Calculated properties

As₃Ga₃InSb (P3m1, trigonal), Ge atom occupying a Ga lattice site (next to 1 As and 3 Sb), 1/12 substitution
functional: mBEEF
remark: doubtful: it includes the strain energy of another functional's geometry
energy of substitution: 1.07 eV

HfMn₂Nb (110) (Fm3̄m, cubic), thickness t = 6.5 Å
functional: optB88-vdW
magnetic moment: 0.60 μB/atom